First-principles data

| compound | space group | case | theory | remark | result | experiment |
|---|---|---|---|---|---|---|
| (11-20)-oriented HgCdSTe surface | P3m1 | 8.7 Å film | DFT-PBEsol | - | electron affinity χ 4.44 eV | - |
| strontium calcium tin oxide (SrCaSn2O6) | Fm-3m | - | B3LYP | - | calculated bandgap 3.05 eV | - |
| Ta2AsP | Imm2 | - | DFT-r2SCAN | doubtful: it includes the strain energy of another functional's geometry | formation energy from the elements -0.81 eV per atom | - |
| Zn4Se2TeS | I-42m | - | Stillinger-Weber (force field) | - | atomic volume 23.5 Å^3/atom | - |
| (110)-oriented face-centered cubic Co surface | - | 13.7 Å film | PET-OMat-S (machine-learned potential) | - | surface energy per unit area 2.50 J/m2 | Co (Fm-3m): mean surface energy 2.282 J/m² (high temperature, near melting point) |
| (11-20)-oriented Ge3C surface | R3m | 3.7 Å film | DFT-r2SCAN | - | electron affinity χ 4.18 eV | - |
| NbSnS2Se2 | P3m1 | bismuth dopant on a sulfur site (next to 3 Nb), 1 in 8 | PET-MAD-S 1.6 (machine-learned potential) | doubtful: it includes the strain energy of another functional's geometry | ΔE_sub 2.41 eV | - |
| GeSn2N4 | P21/m | - | DFT-r2SCAN | - | average distance between Ge and its 4 nearest neighbours 1.871 Å | - |
| BeTa3Ga | C2/m | Al substituting for Ga, 1 in 6 | DFT-PBEsol | - | lattice parameter a 9.464 Å; b lattice parameter 9.463 Å; lattice parameter c 3.360 Å; ⟨d⟩ from the doped site to its 9 NNs 2.660 Å; volume change per atom 0.181 % | - |
| LiOH | P4/nmm | neutral Li vacancy, 48-atom cell, from the pure elements | r²SCAN+D3(BJ) | - | formation energy E_f 5.52 eV | - |
| SnSi3Ge4 | P3m1 | Bi substituting for Sn, 1 in 4 | DFT (LDA) | - | near-Fermi-level density of states (DOS, window half-width ≈ 0.4 eV) 0.129 states/eV per atom | - |
| ThSiO4 | - | film, in (110) orientation,, about 13 Å thick, with Se for the outermost O | DFT (LDA) | - | VBM depth below vacuum 5.66 eV | - |